Calculated properties

r²SCAN predicts that Hf4CoNi (I422) has a shear modulus of 31 GPa and a tensile modulus of 86 GPa. r²SCAN gives Na2Mn(SO4)F2 (P-1) a mean atomic volume of 12 A^3/atom. r²SCAN gives YPtZn2 (Cmcm) a ΔH_f of -0.8 eV/atom. r²SCAN predicts that Sr2As2O3Se2 (C2/c) has a mean atomic volume of 21 A^3/atom.